DFT results

An O atom (bonded to 2 In and 1 Ga; 2.49 Å from the defect) at an O vacancy holding one H (charge -1; as H on metal; the missing O was bonded to 1 In and 2 Ga; nearest metals Ga at 1.9 Å, In at 2.5 Å, Ga at 2.7 Å, In at 3.0 Å and In at 3.6 Å) in amorphous In-Ga-Zn oxide (In:Ga:Zn = 1:2:1) was studied in HSE06 on r²SCAN geometries (remark: such values missed their lab check; a learned potential made the glass; metals trap two of the electrons, and in HSE06 such forms are almost never as stable as charge +1; includes a lasting rearrangement of the glass), where its NQCC C_Q for ¹⁷O equals 6.82 MHz.
An O atom (bonded to 1 In and 3 Zn; 2.73 Å from the defect) at an O vacancy holding two H (charge 0; as two H on metals; the missing O was bonded to 2 In and 2 Zn; nearest metals In at 2.1 Å, Zn at 2.2 Å, Zn at 2.3 Å, In at 2.3 Å and Zn at 3.3 Å) in In-Zn-O in the amorphous phase (In:Zn at. ratio 2:1) was studied in LAK on r²SCAN geometries (remark: such values missed their lab check; a learned potential made the glass), where its NQCC C_Q for ¹⁷O equals -0.80 MHz.
An O atom (bonded to 2 In and 2 Zn; 3.11 Å from the defect) at interstitial H (charge -1; as H on metal; nearest metals Ga at 1.6 Å, Zn at 2.4 Å, In at 2.7 Å, In at 3.3 Å and In at 3.3 Å) in amorphous mixed oxide of indium, gallium and zinc in the atomic proportions 2:1:1 was studied in HSE06 on r²SCAN geometries (remark: such values missed their lab check; a learned potential made the glass; usually not the lowest form at this charge; the sign means little, as η is near 1), where its NQCC C_Q for ¹⁷O equals -2.02 MHz.
An O atom (bonded to 2 Ga and 1 Zn; 2.97 Å from the defect) at an O vacancy holding two H (charge +2; as one H on metal and a hydroxyl; the missing O was bonded to 2 In, 1 Ga and 1 Zn; nearest metals In at 2.0 Å, Zn at 2.1 Å, Ga at 2.3 Å, In at 2.8 Å and Zn at 3.2 Å) in a-InGaZnO4 was studied in HSE06 on r²SCAN geometries (remark: such values missed their lab check; a learned potential made the glass), where its NQCC C_Q for ¹⁷O equals 4.21 MHz.
Within HSE06 on r²SCAN geometries, an O atom (bonded to 1 In and 2 Ga; 2.94 Å from the defect) at an O vacancy (charge 0; the missing O was bonded to 1 In and 2 Ga; nearest metals Ga at 1.5 Å, Ga at 1.5 Å, In at 2.3 Å, Ga at 2.7 Å and Ga at 3.5 Å) in amorphous mixed oxide of indium, gallium and zinc in the atomic proportions 2:3:1 (remark: such values missed their lab check; a learned potential made the glass) is found to have a NQCC C_Q for ¹⁷O of 4.62 MHz.
An O atom (bonded to 1 In and 3 Zn; 3.60 Å from the defect) at an O vacancy holding one H (charge -1; as H on metal; the missing O was bonded to 1 In and 3 Zn; nearest metals Zn at 1.5 Å, Zn at 2.0 Å, Zn at 2.1 Å, In at 2.1 Å and In at 3.5 Å) in In-Zn-O in the amorphous phase (In:Zn at. ratio 1:3) was studied in DFT-r2SCAN (remark: such values missed their lab check; a learned potential made the glass; it may ionize in a larger cell; metals trap two of the electrons, and in HSE06 such forms are almost never as stable as charge +1), where its NQCC C_Q for ¹⁷O equals 2.23 MHz and its quadrupolar asymmetry equals 0.34.
An O atom (bonded to 3 Ga; 3.29 Å from the defect) at interstitial H (charge +1; as a hydroxyl; nearest metals Ga at 2.5 Å, Ga at 2.6 Å, Ga at 2.6 Å, Ga at 3.2 Å and Ga at 3.3 Å) in a-Ga2O3 was studied in DFT-r2SCAN (remark: such values missed their lab check; a learned potential made the glass; the sign means little, as η is near 1), where its NQCC C_Q for ¹⁷O equals 4.68 MHz and its quadrupolar asymmetry equals 0.90.
Within DFT-r2SCAN, an O atom (neighbours Zn at 1.94 Å (which has 4 O), In at 2.08 Å (6 O), In at 2.17 Å (6 O), In at 2.18 Å (5 O); 2.93 Å from the defect) at an O vacancy holding two H (charge 0; as two H on metals; the missing O was bonded to 4 In; nearest metals In at 2.1 Å, In at 2.1 Å, In at 2.3 Å, In at 2.5 Å and In at 3.5 Å) in In-Zn-O in the amorphous phase (In:Zn at. ratio 1:1) (remark: such values missed their lab check; a learned potential made the glass; includes a lasting rearrangement of the glass; the sign means little, as η is near 1) is found to have a NQCC C_Q for ¹⁷O of 1.86 MHz and a quadrupolar asymmetry of 0.94.
An O atom (bonded to 1 In and 3 Zn; 3.27 Å from the defect) at an O vacancy holding one H (charge -1; as H on metal; the missing O was bonded to 2 Ga and 2 Zn; nearest metals Ga at 1.3 Å, Zn at 1.8 Å, Zn at 2.0 Å, Zn at 3.1 Å and Ga at 3.6 Å) in amorphous In-Ga-Zn oxide (In:Ga:Zn = 1:3:6) was studied in LAK on r²SCAN geometries (remark: such values missed their lab check; a learned potential made the glass; metals trap two of the electrons, and in HSE06 such forms are almost never as stable as charge +1; includes a lasting rearrangement of the glass), where its NQCC C_Q for ¹⁷O equals -1.90 MHz.
Within HSE06 on r²SCAN geometries, an O atom (bonded to 1 Ga and 3 Zn; 2.98 Å from the defect) at an O vacancy (charge 0; the missing O was bonded to 2 Ga and 1 Zn; nearest metals Ga at 1.4 Å, Ga at 1.6 Å, Zn at 1.7 Å, Zn at 3.3 Å and Zn at 3.4 Å) in Ga-Zn-O in the amorphous phase (Ga:Zn at. ratio 1:5) (remark: such values missed their lab check; a learned potential made the glass; the sign means little, as η is near 1) is found to have a NQCC C_Q for ¹⁷O of -2.05 MHz.
An O atom (bonded to 2 Ga and 1 Zn; to 1 In, 2 Ga and 1 Zn without the defect; 2.79 Å from the defect) at interstitial H (charge -1; as a hydroxyl; nearest metals In at 2.5 Å, Zn at 2.5 Å, In at 2.9 Å, Zn at 3.0 Å and In at 3.2 Å) in amorphous mixed oxide of indium, gallium and zinc in the atomic proportions 2:2:1 was studied in DFT-r2SCAN (remark: such values missed their lab check; a learned potential made the glass; metals trap two of the electrons, and in HSE06 such forms are almost never as stable as charge +1; includes a lasting rearrangement of the glass), where its NQCC C_Q for ¹⁷O equals 3.73 MHz and its quadrupolar asymmetry equals 0.47.
Within HSE06 on r²SCAN geometries, an O atom (neighbours Ga at 1.86 Å (which has 5 O), Ga at 1.87 Å (4 O), Ga at 1.90 Å (5 O); 3.82 Å from the defect) at an O vacancy (charge 0; the missing O was bonded to 3 Ga; nearest metals Ga at 1.5 Å, Ga at 1.8 Å, Ga at 2.1 Å, Ga at 3.2 Å and Ga at 3.5 Å) in In-Ga-O in the amorphous phase (In:Ga at. ratio 1:5) (remark: such values missed their lab check; a learned potential made the glass) is found to have a NQCC C_Q for ¹⁷O of 5.28 MHz and a quadrupolar asymmetry of 0.52.
An O atom (bonded to 4 In; 3.98 Å from the defect) at an O vacancy (charge +2; the missing O was bonded to 4 In; nearest metals In at 2.2 Å, In at 2.4 Å, In at 2.4 Å, In at 2.7 Å and In at 4.0 Å) in a-In2O3 was studied in LAK on r²SCAN geometries (remark: such values missed their lab check; a learned potential made the glass; the sign means little, as η is near 1), where its NQCC C_Q for ¹⁷O equals 0.69 MHz.
An O atom (bonded to 2 In and 2 Zn; 3.02 Å from the defect) at an O vacancy holding one H (charge +1; as H on metal; the missing O was bonded to 3 In and 1 Zn; nearest metals Zn at 1.7 Å, In at 2.2 Å, In at 2.5 Å, In at 2.6 Å and In at 3.4 Å) in amorphous mixed oxide of indium, gallium and zinc in the atomic proportions 3:1:2 was studied in HSE06 on r²SCAN geometries (remark: such values missed their lab check; a learned potential made the glass; includes a lasting rearrangement of the glass), where its NQCC C_Q for ¹⁷O equals 3.37 MHz.
Within HSE06 on r²SCAN geometries, an O atom (bonded to 1 In and 2 Ga at 1.84 to 2.21 Å) in amorphous mixed oxide of indium, gallium and zinc in the atomic proportions 4:2:3 (defect-free, quenched sample 1) (remark: such values missed their lab check; a learned potential made the glass) is found to have a NQCC C_Q for ¹⁷O of -4.88 MHz.
An O atom (bonded to 4 In; 2.72 Å from the defect) at an O vacancy (charge 0; the missing O was bonded to 4 In; nearest metals In at 1.9 Å, In at 2.1 Å, In at 2.3 Å, In at 2.3 Å and In at 3.4 Å) in amorphous mixed oxide of indium, gallium and zinc in the atomic proportions 10:1:1 was studied in HSE06 on r²SCAN geometries (remark: such values missed their lab check; a learned potential made the glass), where its NQCC C_Q for ¹⁷O equals -2.20 MHz.
An O atom (bonded to 2 In and 1 Ga; 2.78 Å from the defect) at an O vacancy holding two H (charge 0; as two H on metals; the missing O was bonded to 4 Ga; nearest metals Ga at 1.6 Å, Ga at 2.1 Å, Ga at 2.3 Å, Ga at 2.3 Å and Ga at 3.2 Å) in amorphous In-Ga oxide (In:Ga = 1:2) was studied in HSE06 on r²SCAN geometries (remark: such values missed their lab check; a learned potential made the glass), where its NQCC C_Q for ¹⁷O equals 6.16 MHz.
Within HSE06 on r²SCAN geometries, an O atom (bonded to 1 In and 3 Zn; to 3 Zn without the defect; 2.62 Å from the defect) at interstitial H (charge -1; as H on metal; nearest metals Zn at 1.7 Å, In at 2.0 Å, In at 2.6 Å, Zn at 3.0 Å and Ga at 3.1 Å) in amorphous mixed oxide of indium, gallium and zinc in the atomic proportions 5:1:6 (remark: such values missed their lab check; a learned potential made the glass; usually not the lowest form at this charge) is found to have a NQCC C_Q for ¹⁷O of -1.60 MHz.
Within DFT-r2SCAN, an O atom (bonded to 2 In and 1 Ga; 2.33 Å from the defect) at an O vacancy (charge +2; the missing O was bonded to 3 In and 1 Ga; nearest metals Ga at 2.0 Å, In at 2.3 Å, In at 2.5 Å, In at 2.7 Å and In at 3.3 Å) in In-Ga-O in the amorphous phase (In:Ga at. ratio 1:1) (remark: such values missed their lab check; a learned potential made the glass) is found to have a NQCC C_Q for ¹⁷O of 6.49 MHz and a quadrupolar asymmetry of 0.16.
An O atom (bonded to 1 In, 1 Ga and 1 Zn; 3.65 Å from the defect) at an O vacancy holding one H (charge +1; as H on metal; the missing O was bonded to 4 Zn; nearest metals Zn at 1.9 Å, Zn at 2.1 Å, Zn at 2.4 Å, Zn at 2.8 Å and Zn at 2.9 Å) in amorphous mixed oxide of indium, gallium and zinc in the atomic proportions 1:1:4 was studied in DFT-r2SCAN (remark: such values missed their lab check; a learned potential made the glass; the sign means little, as η is near 1), where its NQCC C_Q for ¹⁷O equals 4.33 MHz and its quadrupolar asymmetry equals 0.90.
An O atom (bonded to 1 In and 3 Zn; 3.88 Å from the defect) at interstitial H (charge -1; as a hydroxyl; nearest metals Ga at 2.4 Å, Zn at 2.4 Å, Zn at 2.6 Å, Zn at 2.7 Å and Zn at 2.9 Å) in amorphous In-Ga-Zn oxide (In:Ga:Zn = 2:1:2) was studied in LAK on r²SCAN geometries (remark: such values missed their lab check; a learned potential made the glass; metals trap two of the electrons, and in HSE06 such forms are almost never as stable as charge +1; includes a lasting rearrangement of the glass), where its NQCC C_Q for ¹⁷O equals -2.29 MHz.
An O atom (bonded to 2 Ga and 1 Zn; 2.78 Å from the defect) at an O vacancy (charge 0; the missing O was bonded to 3 Ga; nearest metals Ga at 1.4 Å, Ga at 1.6 Å, Ga at 3.3 Å, Zn at 3.3 Å and Zn at 3.3 Å) in amorphous In-Ga-Zn oxide (In:Ga:Zn = 1:3:2) was studied in DFT-r2SCAN (remark: such values missed their lab check; a learned potential made the glass; the sign means little, as η is near 1), where its NQCC C_Q for ¹⁷O equals 4.72 MHz and its quadrupolar asymmetry equals 0.94.
An O atom (bonded to 3 In at 2.08 to 2.17 Å) in In-Zn-O in the amorphous phase (In:Zn at. ratio 5:1) (defect-free, quenched sample 1) was studied in r²SCAN with semicore states (remark: such values missed their lab check; a learned potential made the glass), where its NQCC C_Q for ¹⁷O equals 3.61 MHz.
An O atom (bonded to 4 Zn at 1.92 to 2.10 Å) in amorphous In-Zn oxide (In:Zn = 1:5) (defect-free, quenched sample 2) was studied in HSE06 on r²SCAN geometries (remark: such values missed their lab check; a learned potential made the glass), where its NQCC C_Q for ¹⁷O equals 0.80 MHz.